First-principles data

one Na atom on free-standing graphene with a divacancy whose 4 rim atoms each carry one H (at the transition state for passing through) was studied in r2SCAN+rVV10 (remark: the spin state depends on the k-mesh), where its Hirshfeld-partitioned spin magnetization on Na equals 0.01 μ_B and its total magnetic moment equals 0.99 μ_B.
Within r2SCAN+rVV10, Na single atom on a free-standing 1H-WS2 monolayer with a single O-for-S substitution in the top S layer (adsorption from the upper side, relaxed) (remark: the spin state depends on the k-mesh) is found to have a Hirshfeld-partitioned spin magnetization on Na of 0.00 μ_B and a total magnetic moment of 1 μ_B.
Within r2SCAN+rVV10, Na/1T-HfS2 monolayer with one upper-face S monovacancy (one Na atom, no substrate) (adsorption from the upper side, relaxed) (remark: the spin state depends on the k-mesh) is found to have a Hirshfeld-partitioned spin magnetization on Na of 0.00 μ_B and a total magnetic moment of 1 μ_B.
Within r2SCAN+rVV10, one Na atom on a free-standing octahedral (1T) ZrS2 monolayer missing one S atom from the upper face and a nearest S atom from the lower face (at its adsorption site) (remark: the spin state depends on the k-mesh) is found to have a Hirshfeld-partitioned spin magnetization on Na of 0.00 μ_B and a total magnetic moment of 1 μ_B.
single sodium atom on free-standing monolayer 1H-MoS2 with O in place of both S atoms of one column (at its adsorption site) was studied in r2SCAN+rVV10 (remark: the spin state depends on the k-mesh), where its Hirshfeld-partitioned spin magnetization on Na equals 0.00 μ_B and its total magnetic moment equals 1 μ_B.